{"formula": "LaBi2Sb", "sg": "C2/m", "xc": "r2SCAN", "volume [Å³ per atom]": 30.6}
{"formula": "InN (indium nitride)", "sg": "F4̄3m, #216", "case": "-3% (110) biaxial strain", "xc": "SevenNet-l3i5 (machine-learned potential)", "lowest optical phonon at the zone centre (negative if imaginary) [cm⁻¹]": 440.0}
{"formula": "FePd₂Cu", "sg": "P4/mmm, #123", "xc": "PBEsol+SOC", "net moment [μB per atom]": 0.88}
{"formula": "SbSeBr (antimony selenobromide)", "sg": "P2₁/m, #11", "xc": "B3LYP", "calculated smallest direct gap [eV]": 2.055}
{"formula": "Ge₂Sb₂O", "sg": "Cmc2₁, #36", "xc": "optB86b-vdW", "remark": "doubtful: it relaxed to a cell whose proportions differ from the given one's by over 8%", "density of states within about 0.2 eV of the Fermi level [states/eV per atom]": 0.196}
{"formula": "Hf3Ru2Ni", "sg": "P4/mmm", "xc": "SCAN+rVV10", "density of states within about 0.2 eV of the Fermi level [states/eV per atom]": 0.654}
{"formula": "Mg₆Cu₂Pd", "sg": "P3̄m1, #164", "xc": "MACE-MPA-0 (machine-learned potential)", "elastic constant C44 [GPa]": 16.50, "Poisson's ratio (Hill average)": 0.328, "longitudinal speed of sound in a polycrystal [km/s]": 4.620, "transverse speed of sound in a polycrystal [km/s]": 2.337, "elastic Debye temperature [K]": 298.4}
{"formula": "Sr₂CuO₂F₂", "sg": "I4/mmm, #139", "xc": "SevenNet-l3i5 (machine-learned potential)", "remark": "without LO-TO splitting", "top optical phonon [cm⁻¹]": 572}
{"formula": "TiRu₃B", "sg": "Pm3̄m, #221", "xc": "r2SCAN", "energy of formation [eV per atom]": -0.34}
{"formula": "W3S8O", "sg": "Cmmm", "case": "at 8 GPa", "xc": "r2SCAN+SOC", "density of states within about 0.4 eV of the Fermi level [states/eV per atom]": 0.479}
{"formula": "MgIn₂Te₄ (magnesium indium telluride)", "sg": "I4̄2m, #121", "xc": "PBEsol", "remark": "without LO-TO splitting", "top optical phonon [cm⁻¹]": 253}
{"formula": "InAl5P3Sb3", "sg": "P3m1", "xc": "LDA", "volume [Å³ per atom]": 24.7}
{"formula": "HfZr3Pt2", "sg": "P4mm", "xc": "mBEEF", "energy of formation [eV per atom]": -0.82}
{"formula": "MgRhZn", "sg": "P-62m", "xc": "optB88-vdW", "density of states within about 0.2 eV of the Fermi level [states/eV per atom]": 0.353}
{"formula": "Zn₃PBrI₂", "sg": "Pm, #6", "xc": "PBEsol", "mean electron mass [electron masses]": 0.20}
{"formula": "NaAgC2", "sg": "P4/mmm", "xc": "PBE0", "bulk modulus [GPa]": 38}